We ran HSE06 on a neutral vanadium-on-Sr antisite in SrNi2V2O8 (#148) (cell size N_atoms = 52) (remark: doubtful) and found that its computed largest eigenvalue gap in the neighborhood of the Fermi level is 2.433 eV.

We ran HSE06 on a neutral Li-site vacancy (VLi) in KLi2As (#166) (cell size N_atoms = 52) and found that its computed largest eigenvalue gap in the neighborhood of the Fermi level is 1.057 eV and its computed occupied-unoccupied gap is 0.000 eV.

We ran PBEsol0 on a neutral Mo-site vacancy (VMo) (next to 4 S and 2 Se) in WMo3S3Se5 (#8) (cell size N_atoms = 24) and found that its computed largest eigenvalue gap in the neighborhood of the Fermi level is 1.119 eV and its computed occupied-unoccupied gap is 1.119 eV.

We ran r²SCAN+D3(BJ) on Zn3SSeTe (Pm) and found that its computed largest eigenvalue gap in the neighborhood of the Fermi level is 1.517 eV and its computed occupied-unoccupied gap is 1.517 eV.

We ran HISS on La2ScFeO6 (#2) (remark: not the ground state; doubtful) and found that its computed largest eigenvalue gap in the neighborhood of the Fermi level is 4.363 eV.

In experiments on C (Fd-3m), the band gap is 5.5 eV (diamond, 298 K). When diamond (C) is calculated with PBEsol, the computed largest eigenvalue gap in the neighborhood of the Fermi level is 4.022 eV and the computed occupied-unoccupied gap is 4.022 eV.

We ran HISS on neutral interstitial Mg (Mg(i)) in MgNi2O5 (#20) (cell size N_atoms = 32) (remark: doubtful: the moment doesn't fit the electron count, so bands are partly filled on this k-mesh) and found that its computed largest eigenvalue gap in the neighborhood of the Fermi level is 0.659 eV, its computed occupied-unoccupied gap is 0.000 eV, its cell spin magnetic moment is 1 μ_B and its maximum local spin moment is 1.369 μ_B.

When Ce substituting for V in CaV2O5 (Pmmn) (1 in 8) is calculated with r2SCAN, the computed largest eigenvalue gap in the neighborhood of the Fermi level is 1.466 eV and the computed occupied-unoccupied gap is 0.503 eV.

We ran HSE06 on Ga5AlP4As2 (#6) and found that its computed largest eigenvalue gap in the neighborhood of the Fermi level is 2.035 eV and its computed occupied-unoccupied gap is 2.035 eV.

We ran MS-B86bl on NaSO2Br (P21/m) and found that its computed largest eigenvalue gap in the neighborhood of the Fermi level is 1.896 eV and its computed occupied-unoccupied gap is 1.896 eV.

In the lab, undoped AlP (cubic, F-43m) shows a band gap of 2.42 eV. We ran HSE06 on Br substituting for P in zinc-blende AlP (F-43m) (12.5% Br) and found that its computed largest eigenvalue gap in the neighborhood of the Fermi level is 1.271 eV and its computed occupied-unoccupied gap is 1.271 eV.

We ran r2SCAN on a neutral Se vacancy (site 2 of 5) in K2Y4Cu4Se9 (C2/m) (38-atom cell) and found that its computed largest eigenvalue gap in the neighborhood of the Fermi level is 1.058 eV and its computed occupied-unoccupied gap is 1.058 eV.

We ran MN15 on a neutral Te-site vacancy (VTe) in ordered Mg0.25Cd0.75Te (#121) (cell size N_atoms = 32) and found that its computed largest eigenvalue gap in the neighborhood of the Fermi level is 2.503 eV and its computed occupied-unoccupied gap is 2.503 eV.

We ran r2SCAN on substitutional Zn on the Ga site (ZnGa) in AgGaSeTe (#24) (1 of 8 replaced) and found that its computed largest eigenvalue gap in the neighborhood of the Fermi level is 0.820 eV and its computed occupied-unoccupied gap is 0.000 eV.

We ran B1WC on Mg3GeSi4N8 (#5) and found that its computed largest eigenvalue gap in the neighborhood of the Fermi level is 1.284 eV and its computed occupied-unoccupied gap is 0.821 eV.

As measured, undoped Mg2SiO4 (forsterite, Pnma) has a band gap of 8.8 eV (298 K, approximate value). We ran M08-SO on Pd substituting for Si in Mg2SiO4 (P-3m1) (1 in 6) (remark: doubtful) and found that its computed largest eigenvalue gap in the neighborhood of the Fermi level is 6.382 eV.